| Formula | Symmetry | Theory | Result |
|---|---|---|---|
| Ba2Tl3Sn | P3m1 | r2SCAN | electrical resistivity due to phonon scattering at 300 K in the direction of highest conductivity, calculated with r²SCAN 137.58 μΩ-cm; ratio of the largest to the smallest principal resistivity calculated with r2SCAN 1.02; Ziman resistivity ρe-ph at T = 77 K 33.10 μΩ-cm; phonon-limited temperature coefficient of resistivity α (r2SCAN, 300 K) 0.34 % per K; τ_Drude (300 K, r2SCAN) 5.0 fs; intraband plasma energy at the r2SCAN level 2.64 eV |
| La3TlN | Pm-3m | r2SCAN | electrical resistivity due to phonon scattering at 300 K in the direction of highest conductivity, calculated with r²SCAN 42.00 μΩ-cm; ratio of the largest to the smallest principal resistivity calculated with r2SCAN 1; Ziman resistivity ρe-ph at T = 77 K (r²SCAN) 7.27 μΩ-cm; phonon-limited temperature coefficient of resistivity α (r2SCAN, 300 K) 0.365 % per K; τ_Drude (300 K, r2SCAN) 12.3 fs; intraband plasma energy at the r2SCAN level 3.08 eV |